{"compound": "amorphous InGaZnO4", "system": "Ga atom (bonded to 4 O; 3.38 Å from the defect) at interstitial H (charge +1; as a hydroxyl; nearest metals Ga at 2.3 Å, Zn at 2.4 Å, Zn at 2.6 Å, In at 2.8 Å and In at 2.8 Å)", "method": "LAK on r2SCAN geometries", "remark": "such values missed their lab check; a learned potential made the glass; includes a lasting rearrangement of the glass; the sign means little, as η is near 1", "quadrupole coupling C_Q of ⁷¹Ga [MHz]": -17.0}